Simulation summary

crystal, system, theory, remark, initial-state O 1s core-level binding energy shift relative to the O average in the defect-free film [eV], "O 1s binding energy shift in the initial-state approximation, relative to the same atom without the defect [eV]"
reduced-density amorphous InGaZnO4 (ρ = 5.53 g cm⁻³), "O atom (bonded to 2 In and 1 Ga; 3.05 Å from the defect) at interstitial H (charge -1; as H on metal; nearest metals In at 1.8 Å, In at 2.0 Å, In at 3.3 Å, Zn at 3.4 Å and Ga at 3.4 Å)", r2SCAN, "not checked against measurements; a learned potential made the glass; usually not the lowest form at this charge; without the cell's charged background, about 0.2 eV higher per unit of positive charge; with the core hole its sign may differ", -0.37, -0.28